First-principles data

## monoclinic hafnium oxide, W<sub>i</sub>, in the q = 0 charge state
DFT (r2SCAN) results
remark: such values missed their lab check; the ground state's spin is unsure
initial-state O 1s binding-energy shift from the perfect crystal (mean over 2 atoms 2.1 Å from the defect's centre): 0.62 eV
initial-state O 1s binding-energy shift from the perfect crystal (one atom 2.2 Å from the defect's centre, the 3rd highest in value of 3 sorts there): 0.53 eV
initial-state O 1s binding-energy shift from the perfect crystal (one atom 2.2 Å from the defect's centre, the 2nd highest in value of 3 sorts there): 0.59 eV
initial-state O 1s binding-energy shift from the perfect crystal (one atom 2.2 Å from the defect's centre, the highest in value of 3 sorts there): 0.69 eV
initial-state O 1s binding-energy shift from the perfect crystal (one atom 2.3 Å from the defect's centre): 0.58 eV
initial-state O 1s binding-energy shift from the perfect crystal (one atom 3.0 Å from the defect's centre): -0.21 eV